Simulation summary

Within r2SCANh, Ba₂TeF₂ (I4/mmm) is found to have a formation energy of -3.41 eV per atom.
Within r2SCAN+rVV10, MnThCN (Pnma) is found to have a formation energy of -0.83 eV per atom.
WKN₂ (I-42d) was studied in r2SCAN, where its formation energy equals -0.54 eV per atom.
epsilon-InAu₃ (non-spin-polarized) was studied in PBE, where its formation energy equals -0.12 eV per atom.
BaSrPtH6 (Pcca) was studied in r2SCAN, where its formation energy equals -0.66 eV per atom.
ScAl (Cmcm) was studied in r2SCAN, where its formation energy equals -0.44 eV per atom.
NbMgNa₃O₅ (C2/m) was studied in r2SCAN, where its formation energy equals -2.51 eV per atom.
SnAuLa (P-6m2) was studied in r2SCAN, where its formation energy equals -0.91 eV per atom.
AlAg₂LiF₆ (Fm-3m) was studied in r2SCAN, where its formation energy equals -2.68 eV per atom.
Pd₂MnLiO₆ (C2/m) was studied in r2SCAN+U, where its formation energy equals -1.14 eV per atom.
BrF (Cc) was studied in r2SCAN+rVV10, where its formation energy equals -0.47 eV per atom.
Within r2SCAN, V₂O₄F (Pmmn) is found to have a formation energy of -2.62 eV per atom.